r2SCAN+rVV10 predicts that Hf(MeCp)2Me(OMe) adsorbed on Si(100)-(2×1), with one OH and one H on each dimer, and every OH on the same side of the row (associative (non-dissociative) adsorption at 0.42 nm⁻²) has a sum of the net atomic Bader charges over the adsorbate of 0.04 e and an E_vac(after adsorption) − E_vac(before adsorption) of -0.36 eV. r2SCAN+rVV10+SOC predicts that free-standing 2H-phase MoS2 monolayer with one S atom replaced by NO (remark: the same atoms are lower as another defect; such values missed their lab check) has a (+/0) charge transition level above the VBM of -0.19 eV, a (+/0) charge transition level below the CBM of 1.92 eV, an ε(+1/0) − E_vac of -6.32 eV, a (0/-) charge transition level above the VBM of 0.93 eV, a (0/-) charge transition level below the CBM of 0.79 eV and an ε(0/-1) − E_vac of -5.19 eV. ωB97M-V//ωB97X-D3(BJ) gives the P⁻ + Br dissociation channel of gas-phase PBr⁻ (remark: not checked against measurements) a reaction energy for dissociation at 0 K of 3.28 eV. DFT (r2SCAN) gives the sodium interstitial (Na_i) in cubic BP (net charge +1 e) a nearest-neighbor Na–B distance (4 B atoms) of 2.10 Å, a stretching force constant between sodium and each of its 4 nearest boron atoms of 8.0 eV/Å², a nearest-neighbor Na–P distance (6 P atoms) of 2.38 Å and a stretching force constant between sodium and each of its 6 nearest phosphorus atoms of 6.7 eV/Å². hybrid DFT (HSE06) predicts that an indium vacancy (VIn) in cubic In2O3 (charge +1, spin 1, on the In site with 6 O at a mean 2.19 Å, about C1 symmetry, nucleus: In with 6 O at 2.13 to 2.20 Å, 2.17 Å from the atom with the most spin) (remark: a lower, rearranged state exists; the state is in doubt; the isotropic part lacks core polarization) has an indium-115 isotropic HFC constant of -59.9 MHz and an anisotropic ¹¹⁵In hyperfine interaction constant b (A∥ = a + 2b) of 0.46 MHz. ωB97M-V/SMD//B3LYP-D4 with no outer waters predicts that aqueous-phase [Cu(C2H8N2)2]+ (distorted tetrahedral, singlet, ligand bound by 4 amine N; ligand, in any protonation state: ethylenediamine) has an IAO charge on Cu of 0.68 e, a mean intrinsic atomic orbital charge per ethylenediamine ligand of 0.16 e and a most positive IAO partial charge among the hydrogen atoms of 0.318 e. optB88-vdW on rev-vdW-DF2 geometries gives an ordered monolayer of the amine C6H7N (R-NH2 → RNH2*, R = phenyl) on Ru(0001) (clean surface) (3.97 × 10¹⁴ molecules/cm², 2 per cell) (remark: this kind of calculation missed its lab check; such changes were mostly too negative; noisy by about 0.05 eV) a work function shift ΔΦ on coating of -2.24 eV. DFT (r2SCAN) predicts that H segregated to the coincidence interface between Ru(0001) and N-terminated TaN(0001) in the WC structure (Γ = 1/1.01 atoms/nm², 16:13 interface supercell, twisted by 13.9°, TaN lattice strained 2.2% and 2.2%) (remark: not checked against measurements; an idealized interface, with no sites tried inside the TaN; the fracture surfaces are metastable) has a fracture-surface segregation energy of an interstitial solute relative to bulk Ru, solute on the TaN side (negative if bound) of -1.54 eV.